compound & space group & method & volume per atom [Å^3/atom] \\
\hline
tetragonal AlInMgO4 & P4122, no. 91 & r2SCAN & 11.0 \\
tetragonal CrNi2Rh5 & I4/mmm, no. 139 & r2SCAN & 12.9 \\
Zr4Pt & I4/mmm & r2SCAN & 21.3 \\
La3Ga2Al4 & C2/m & r2SCAN & 25.1 \\
tetragonal GaHfPtRh & I-4m2, no. 119 & r2SCAN & 15.7 \\
triclinic CuKO8S2 & P-1, no. 2 & r2SCAN & 13.5 \\
tetragonal AgAs2La2O2Pd & P-4m2, no. 115 & r2SCAN & 19.1 \\
TlCdCo2Br8 & P-1 & r2SCAN+U+rVV10 & 29.4 \\